DFT results

crystal & space group & case & theory & result \\
\hline
Sn2TaSe4Te2 & C2/m & -0.5% biaxial strain in the (001) plane & HSE06+D3(BJ) & density of states N(E) averaged over approximately E_F ± 0.2 eV 0.205 states/eV per atom; strain-induced change in total energy 0.254 meV atom⁻¹; mean in-plane stress (negative in compression) -0.372 GPa \\
CoNiAl2 & P4/mmm & on the lattice of CoNiZn2 & r2SCAN+rVV10 & density of states N(E) averaged over approximately E_F ± 0.2 eV 0.299 states/eV per atom; ⟨v_F⟩ 6.264 10⁵ m/s \\